Simulation summary

compound & symmetry & case & experiment & functional & remark & magnetization M [μB/atom] \\
\hline
MnCuO$_{2}$ & #12 & +3.6% shear deformation between [001] and [010] & - & DFT-PBE & not the ground state & 1.00 \\
ordered Na$_{0.5}$Li$_{0.5}$VSe$_{2}$ & #10 & uniaxial strain ∥ [001]: -0.75% & - & DFT-PBEsol & - & 0.50 \\
NbVO$_{4}$ & #65 & pressurized to 10 GPa & - & DFT-PBEsol & - & 0.30 \\
MnCaSe$_{2}$ & #141 & - & - & DFT-PBE & - & 0.00 \\
NbVSe$_{2}$S$_{2}$ & #156 & - & - & DFT (LDA) & - & 0.11 \\
LiCoInF6 & P321 & - & - & DFT-r2SCAN & - & 0.33 \\
RuFe2Pt & P4/mmm & +1% biaxial strain in the (001) plane & - & DFT (LDA) & - & 0.00 \\
Co$_{7}$Pt$_{2}$Fe$_{2}$Mn & #25 & - & - & BLYP & - & 1.71 \\
VRhSr$_{2}$O$_{6}$ & #225 & - & - & DFT-r2SCAN & - & 0.00 \\
CuMn4FeS8 & F-43m & - & - & DFT (LDA) & - & 0.50 \\
Cu5Co3 & P-6m2 & at 12 GPa & - & DFT-PBE & - & 0.60 \\
face-centered cubic Co & - & - & saturation moment per atom 1.7 μB (close-packed cubic) & DFT-PBE & - & 1.66 \\
MnCd$_{4}$O$_{5}$ & #12 & - & - & PBE+U & - & 0.50 \\
NiPtFe$_{2}$ & #10 & +3% strain along the [010] axis, no transverse cell relaxation & - & DFT (LDA) & - & 1.59 \\
Nb$_{2}$Cr$_{2}$C$_{3}$Si & #156 & (0001) biaxial strain, ε = -0.5% & - & DFT (LDA) & - & 0.13 \\
Mn2SbO4 & P-1 & - & - & DFT-r2SCAN & - & 0.71 \\
CoAgK$_{2}$F$_{6}$ & #225 & - & - & DFT-PBE & - & 0.28 \\
ordered CoNiSi$_{0.5}$Ge$_{0.5}$ & #156 & pressurized to 2.5 GPa & - & DFT-PBE & doubtful & 0.00 \\
V3O4 & Fd-3m & -1.2% biaxial strain in the (001) plane & - & AM05 & - & 0.93 \\
In$_{7}$GdK$_{2}$ & #63 & - & - & PBE+U & - & 0.74 \\
CrTi3ZrN5 & I4mm & -0.8% biaxial strain in the (001) plane & - & r2SCAN+rVV10 & - & 0.24 \\
stannite SnMnCu$_{2}$Se$_{4}$ & - & at the lattice parameters of Cu$_{2}$HgSnSe$_{4}$ & - & DFT (LDA) & - & 0.59 \\
NbMnAgO$_{4}$ & #91 & - & - & DFT-r2SCAN & - & 0.00 \\
SnGa$_{2}$V$_{9}$ & #47 & - & - & DFT-PBE & - & 0.01 \\